Computed values

Calculations on near-interface N_O in an a-HfO₂/a-In₂O₃ stack (distance from interface 1 into the amorphous In₂O₃: 0.6 Å) with HISS (remark: one site in one model; a metastable level in HSE06; the glass itself may hold the carrier; includes a wider rearrangement of the stack; a lower state of another sort isn't counted; the same calculation in HSE06 missed its lab check) yield an E(+5/+4) − E_V, with E_V of amorphous In₂O₃ of 2.60 eV.
Calculations on an O vacancy near the interface of Al2O3 on Ge(001) (0.6 Å into the amorphous Al2O3 from interface 2, the lower (001) face of Ge against Al2O3, at a site bonded to 1 Al + 2 Ge) with r2SCAN (remark: one site in one model; shallow levels aren't counted) yield a q for all E_F within the Ge band gap of 0.00 e.
Calculations on substitutional gold on the gallium site in hexagonal GaN (charge 0, spin 1, about Cs symmetry, nucleus: N with 3 Ga at 1.93 to 1.95 Å and 1 Au at 2.20 Å, 2.2 Å from the atom with the most spin, mean of 2 alike) with DD-PBE0 on HSE06 geometries (remark: the ground state is unsure) yield an a_iso(¹⁴N) of 16.4 MHz, a ¹⁴N anisotropic hyperfine constant b (A∥ = a + 2b) of 9.58 MHz, an e²Qq/h (¹⁴N) of 2.63 MHz and an atomic spin population (Voronoi partitioning) of 0.401 electrons.
With r2SCAN, we obtain for Cd on B's site at the As core of the 90° Shockley partial in BAs in F-43m (Burgers vector 1/6⟨112⟩, line along ⟨110⟩, glide plane (111), core structure: glide set, with the double-period reconstruction, one defect per 13.5 Å of line) (remark: not checked against measurements) a bulk defect level (0/-1) above E_v of 0.16 eV.
Calculations on an N atom (bonded to 1 H at 1.01 Å and 3 Ga at 1.95 to 1.97 Å; bonded to the added H; 6.2 Å into the GaN from the interface at the N face (000-1) of GaN) at interstitial H (charge +1; 5.2 Å into the GaN from the interface at the N face (000-1) of GaN) in a stack of GaN capped with Si₃N₄ on its polar surfaces with HSE06 ΔSCF (remark: atoms' shifts narrowly missed their lab check; one small model of the interface) yield a N 1s core-level shift (CLS) from the mean binding energy inside the GaN in the absence of the defect of 1.37 eV.
Calculations on an O atom (bonded to 2 Ga and 1 Zn; 3.76 Å from the defect) at interstitial H (charge -1; as a hydroxyl; nearest metals Ga at 2.5 Å, Zn at 2.7 Å, Ga at 2.8 Å, Zn at 2.9 Å and In at 2.9 Å) in amorphous In-Ga-Zn oxide (In:Ga:Zn = 1:3:6) with r2SCAN (remark: not checked against measurements; a learned potential made the glass; metals trap two of the electrons, and in HSE06 such forms are almost never as stable as charge +1; includes a lasting rearrangement of the glass; without the cell's charged background, about 0.2 eV higher per unit of positive charge; with the core hole its sign may differ) yield an O 1s binding energy shift without final-state effects, relative to the O average in the defect-free film of -0.06 eV and an initial-state contribution to the O 1s binding energy shift, referenced to the same atom with no defect present of 0.06 eV.
Calculations on a free-standing (100) film of 6 cation layers cut from polar orthorhombic (Pca21) HfO2 (polar axis c, with 1 HF taken up on each face per 25 Å² cell) with LDA on r2SCAN+rVV10 geometries (remark: not checked against measurements; the bare film is only metastable) yield an E_ads per HF on the clean slab (negative if exothermic) of -2.863 eV.
With r2SCAN, we obtain for V(Zr) migration in cubic ZrC in Fm-3m (self-diffusion) a ground-state relaxation volume of 2.4 Å^3 and a relaxation volume at the saddle point of 6.6 Å^3.
Calculations on an ordered monolayer of the carboxylic acid C7H5F9O2 (R-COOH → RCOO* + ½ H2, R = 1H,1H,2H,2H-perfluorohexyl) on clean NiAl(110) surface (molecular coverage 2.89 nm⁻², 1 per periodic cell) with rev-vdW-DF2 (remark: not checked against measurements) yield a reaction energy per molecule relative to the uncoated surface and gas-phase molecules (negative = favorable) of -1.92 eV, a monolayer formation energy per unit area from the uncoated surface and the gas (negative if favourable) of -5.5 eV/nm² and a work function of the surface without the monolayer of 4.91 eV.
With r2SCAN ΔSCF on r2SCAN+rVV10 geometries, we obtain for an N atom (in C8H24N4Ta; bonded to 2 C and Ta, and to Ge of the surface) of the adsorbed product of the step Ta(NMe2)5 → Ta(NMe2)4* + NMe2* on pristine p(2×2)-reconstructed Ge(100) with buckled dimers (surface concentration Γ = 0.78 nm⁻²) (remark: its lab check passed, but had no case like this; the product may have lower forms) a N 1s binding energy (referenced to the vacuum level of the adsorbate-free surface, calibrated to one measured line) of 404.32 eV.
Calculations on an oxygen self-interstitial in A-type La₂O₃ (M_tot = 1 μ_B at q = -1, M_tot = 0 μ_B at q = -2) with HISS (remark: one charge is never the lowest (negative U); such values missed their lab check) yield an emission linewidth at 0 K for electron capture by the -1 charge state of 0.52 eV.
With RPBE ΔSCF on r2SCAN+rVV10 geometries, we obtain for a surface W atom (bonded to H and 10 W; level with the adsorbate-free surface's top heavy atom; one of 2 alike) beside the adsorbed product of the step Et* → CH2=CH2* + H* (earlier: Et is adsorbed alone) on bare W(110) (coverage 0.88 per nm²) (remark: its lab check passed, but had no case like this; the product may have lower forms) a W 4f7/2 BE (vs. E_F, one-point calibration to experiment) of 31.19 eV and a W 4f7/2 binding energy shift relative to the substrate peak of -0.20 eV.